crystal  case  method  remark  QTAIM charge of the reacting O atom at the transition state [e]  QTAIM charge of the reacting Al atom at the transition state [e]
SiOCH model surface of methylated a-SiO₂ (2.8 Si-CH₃/nm², 1.4 OH/nm²)  reaction O-H* + AlHMe2 → O-AlMe2* + H2 (AlHMe2 = hydridodimethylaluminium), 1.45 nm² cell  r²SCAN+rVV10  one patch of a glass that a learned potential made; the slab may have a lower form  -1.56  2.40